Computed values

PBE run on TaWN2 [Pmm2], -3% biaxial strain in the (100) plane finished: lattice constant a = 2.935 Å, lattice constant b = 2.825 Å, lattice constant c = 4.891 Å, density = 16.08 g/cm³, mean distance to the nearest neighbour = 2.191 Å, shortest distance from W to its first shell of neighbours = 2.187 Å